{"formula": "Ga2MgSiAs4", "sg": "I-42m", "case": "(001) surface", "xc": "r2SCAN+rVV10", "γ_surf [J/m²]": 0.99}